Calculated properties

At the MACE-MPA-0 (machine-learned potential) level, ordered AgIn0.5Al0.5Se2 (100) (space group #82) (9.0 Å thick film) shows a surface energy per unit area of 0.53 J m-2.
According to PBE+D3(BJ), Al2 In1 (10-10) (space group #164) (10.6 Å thick film) (remark: doubtful: it includes the strain energy of another functional's geometry) has a surface energy per unit area of 0.66 J m-2.
According to DFT (PBE), Hf1 Pt1 Si2 (100) (space group #31) (8.2 Å thick film) has a surface energy per unit area of 1.09 J m-2.
At the SevenNet-0 (machine-learned potential) level, B6 Th1 (311) (space group #221) (4.9 Å thick film) shows a surface energy per unit area of 1.59 J m-2.
According to DFT (PBE), the (10-10) surface of GaVC2 (space group P63mc) (14.3 Å film) has a surface energy per unit area of 1.62 J m-2.
According to DFT (PBE), α-quartz-type BeF2 (0001) (12.2 Å thick film) (remark: doubtful: it includes the strain energy of another functional's geometry) has a surface energy per unit area of 1.14 J m-2.
At the PET-OMat-S (machine-learned potential) level, hcp Ag (0001) (7.2 Å thick film) shows a surface energy per unit area of 0.72 J m-2. As measured, Ag (Fm-3m) has a mean surface energy of 1.13 J/m².
At the DFT (PBE) level, C2 Si1 Ta1 (11-20) (space group #160) (4.8 Å thick film) (remark: doubtful: it includes the strain energy of another functional's geometry) shows a surface energy per unit area of 1.93 J m-2.
At the DFT (PBE) level, the (100) surface of ZrPtGe2 (space group Pmn21) (6.2 Å film) shows a surface energy per unit area of 1.12 J m-2.
According to EAM (force field), Re2 W5 (110) (space group #12) (4.3 Å thick film) has a surface energy per unit area of 2.65 J m-2.
According to DFT-LDA, Mo1 N2 Ti1 (11-20) (space group #187) (8.6 Å thick film) (remark: doubtful: it includes the strain energy of another functional's geometry) has a surface energy per unit area of 3.20 J m-2.
According to r2SCAN meta-GGA, Al1 Cu1 (001) (space group #59) (15.5 Å thick film) (remark: doubtful: it includes the strain energy of another functional's geometry) has a surface energy per unit area of 1.50 J m-2.